a-InGaZnO4, reaction In-O + HCl → In-Cl + H-O of one molecule with one In-O bond, at one 2.15 Å bond picked as typical, with the attacked In bonded to 5 O, and the leaving O to 1 Ga, 1 Zn and 2 In at angles of 105°, 106° and 120° to the bond, in the product
functional: r²SCAN+rVV10
remark: a learned potential made the glass; other bonds change too; the molecule falls apart with no barrier
Bader charge of the attacked In: 1.87 e
Bader charge of the leaving O: -1.28 e
Bader charge of the molecule's Cl: -0.64 e
Bader charge of the transferred H: 0.60 e